[r²SCAN] orthorhombic Ag1 P14 Sn1 (Pnma), 119Sn Mössbauer effect: isomer shift against CaSnO3 or SnO2 (Sn) = 2.96 mm/s, quadrupole splitting (Sn) = 1.40 mm/s, field gradient Vzz (Sn) = -16.3 ×10²¹ V/m², field gradient's asymmetry (Sn) = 0.46
[r2SCAN + spin-orbit coupling] trigonal Ba1 F9 Mg2 Rb3 (P-3m1): r2SCAN gap with the coupling = 6.95 eV
[r2SCAN+U] triclinic Mo6 O24 Zn7 (P-1): bulk over shear modulus = 2.22, longitudinal sound speed = 4.11 km/s, transverse sound speed = 2.18 km/s, mean sound speed = 2.44 km/s, Debye temperature = 302 K, minimum lattice thermal conductivity = 0.82 W/(m K)
[r²SCAN] cubic CoGe2 (cobalt digermanide) (Fm-3m): calculated band gap = 0.0 eV [expt.: CoGe2 (phase not stated): band gap = 0 eV (metallic, no gap)]
[r2SCAN+rVV10] monoclinic Ga2 Na2 Se1 Te3 (C2): calculated least direct gap = 2.07 eV, calculated band gap with spin-orbit coupling = 1.94 eV
[r2SCAN + spin-orbit coupling] orthorhombic Cd1 Li2 O4 Si1 (Pnma): valence spin splitting = 0.00 meV, valence spin splitting coefficient α = 0.00 eV Å, conduction spin splitting = 0.00 meV, conduction spin splitting coefficient α = 0.00 eV Å
[r²SCAN] tetragonal Ag1 Ba1 Pd1 Sn2 (P4/nmm): width of hyperbolic range = 0.00 eV, mean interband ε2 from 800 to 2500 nm = 28
[r²SCAN] orthorhombic Al1 In1 Mg2 (Pmmm): states at the Fermi level per eV per atom of its element (In 5s) = 0.086, states at the Fermi level per eV per atom of its element (In 5p) = 0.43, states at the Fermi level per eV per atom of its element (Al 3p) = 0.43
[r²SCAN] tetragonal Ba1 F8 K2 Y1 (I-4m2): states at the Fermi level = 0.67 per eV per atom
[HSE06] orthorhombic Ba1 Se4 Yb2 (Pnma): calculated least direct gap = 1.31 eV
[r²SCAN] orthorhombic Ge3 Hf1 Rh3 Sc2 (Amm2): mean Bader basin volume (Sc) = 10.6 Å³, mean Bader basin volume (Hf) = 13.8 Å³, mean Bader basin volume (Rh) = 19.4 Å³, mean Bader basin volume (Ge) = 18.0 Å³
[r2SCAN+rVV10] trigonal As2 Ba2 Sr1 (P-3m1): volume = 36 Å³ per atom
[r²SCAN] tetragonal Ag1 Hf1 Pd1 (I4mm): states at the Fermi level = 0.35 per eV per atom
[r²SCAN] YSc2Zn2 (P4/mbm): resistivity times mean free path along worst axis = 42.8 ×10⁻¹⁶ Ω m²
[r2SCAN+U] HgMnTeO6 (P312): electron density of states mass = 0.23 m_e, effective density of conduction states at 300 K = 2.7e+18 per cm³, distance to the next conduction band of its spin = 1.20 eV, distance to the conduction bottom of the other spin = 0.17 eV, hole mass = 1.6 m_e, hole density of states mass = 2.5 m_e
[r²SCAN] dhcp cobalt metal: log moment slope with log volume = 0.45, hydrostatic bulk modulus = 224 GPa [expt.: Co (hcp, P63/mmc): bulk modulus = 191.4 GPa]